Compound	Space group	measured	Theory	Calculated min. direct gap [eV]
chalcopyrite ZnGeP2	No. 122	smallest direct gap = 2.34 eV (chalcopyrite, 298 K, at Gamma)	DFT-PBE	1.18